We ran PET-OMAD-S (machine-learned potential) on ordered AlP0.6As0.4 (Imm2, No. 44) and found that its incompressibility is 77 GPa. When ZnN6 (P2_1/c, No. 14) is calculated with rVV10, the volume is 14 Å³ per atom.